According to HSE06, triclinic NaSb5O8 (P-1) has a calculated band gap of 3.64 eV. At the r2SCAN+rVV10 level, TiF4 (P-1) shows an electrons per atom (filled shells, Ti 3d) of 1.8, a band centre from the valence band top (filled shells, Ti 3d) of -2.27 eV, an electrons per atom (filled shells, F 2p) of 5.5 and a band centre from the valence band top (filled shells, F 2p) of -1.33 eV. At the r2SCAN level, La2MgCSb (P4/mmm) (remark: metallic, and in good metals electrons carry most of the heat) shows a bulk over shear modulus of 1.53, a longitudinal sound speed of 4.79 km/s, a transverse sound speed of 2.83 km/s, a mean sound speed of 3.13 km/s, a Debye temperature of 319 K and a minimum lattice thermal conductivity of 0.68 W/(m K). According to r2SCAN, orthorhombic NiSn4 (Ccce) (remark: metallic, and in good metals electrons carry most of the heat) has a bulk over shear modulus of 2.22, a longitudinal sound speed of 3.53 km/s, a transverse sound speed of 1.88 km/s, a mean sound speed of 2.10 km/s, a Debye temperature of 220 K and a minimum lattice thermal conductivity of 0.50 W/(m K). According to r2SCAN, tetragonal MgRuGe (I4mm) has a quadrupole coupling size (Ru) of 44.6 MHz, a highest NQR line (Ru) of 13.4 MHz, a field gradient Vzz (Ge) of -1.34 ×10²¹ V/m², a field gradient's asymmetry (Ge) of 0.00, a quadrupole coupling size (Ge) of 6.35 MHz and a highest NQR line (Ge) of 1.06 MHz. According to r2SCAN, TiNiRhGa (I-4m2) has a formation energy of -0.72 eV/atom. According to r2SCAN, orthorhombic Ba4GaSb (Pnma) has a magnetic moment of 0.00 μB/atom. According to r2SCAN+rVV10, monoclinic La6RuIr2Cl3 (C2/m) has a mean interband ε2 from 800 to 2500 nm of 13. According to r2SCAN, tetragonal Fe5Ga2Si (I4/mmm) has a resistivity times mean free path along worst axis of 19.1 ×10⁻¹⁶ Ω m². At the r2SCAN+U+rVV10 level, RbNaCuBr4 (P-1) shows a volume of 30.6 Å³/atom. At the r2SCAN level, monoclinic Na2PtSe3 (C2/m) shows a calculated least direct gap with spin-orbit coupling of 1.21 eV. At the r2SCAN level, trigonal Ta4W5 (P-3m1) shows a mean interband ε2 from 800 to 2500 nm of 30. According to r2SCAN, orthorhombic TiPt4In (Cmcm) has a mean Bader charge (Ti) of 1.69 e, a mean Bader charge (Pt) of -0.65 e and a mean Bader charge (In) of 0.90 e. According to r2SCAN, orthorhombic Sc2Ir3Ga9 (Cmcm) has a calculated band gap with spin-orbit coupling of 0.00 eV. According to r2SCAN, orthorhombic HfVB4 (Immm) has a colour CIELAB (L*) of 76, a colour CIELAB (a*) of 2, a colour CIELAB (b*) of 5 and a colour CIELAB (C*) of 5. According to r2SCAN, NbV5Cr6 (Immm) has a mean Bader charge (Nb) of 0.18 e, a mean Bader charge (V) of 0.47 e and a mean Bader charge (Cr) of -0.42 e.